Within rev-vdW-DF2, the band of the antisymmetric Si-O stretch of O bonded to two Si and Y (one mode per cell) at the reacting site before the step Y-O-H* + HfCl4 → Y-O-HfCl3* + HCl (earlier: YCp3 binds at O-H and loses Cp as CpH, then H2O replaces the grafted group's Cp with OH, releasing CpH (twice)) on α-cristobalite SiO2(101) surface with 4.9 single silanol groups per nm² (simulation cell of 1.6 nm²) (remark: one OH had gained or lost an atom beforehand, which the equation doesn't show) is found to have a mean length of the stretching bonds of 1.651 Å.